formula & symmetry & theory & atomic volume [Å3/atom] \\
\hline
Rh4SnAs3 & Imm2 & r²SCAN & 16.5 \\